First-principles data

RPBE + harmonic transition-state theory on rescaled r2SCAN geometries and vibrations gives nitrogen hopping between interstitial positions in Mo2C (Pbcn) (at rest N takes a site of C and pushes that atom out, in the fastest direction, along [001], under 1 bar each of NH3 and H2, as if the solution stayed dilute and no compound formed) (remark: not checked against measurements; the lowest interstitial has a host atom off its site, which may take a high barrier to reach; in the undisturbed crystal it would dissolve less, bind to vacancies more strongly and perhaps move faster; one saddle of the network is mostly a move of host atoms, with an assumed prefactor; reaching this path from the most stable site may cost more) a log10 permeability in atoms/(m·s) at 100 °C of -18.1, a log10 permeability in atoms/(m·s) at 400 °C of 0.5 and a log10 permeability in atoms/(m·s) at 800 °C of 9.3.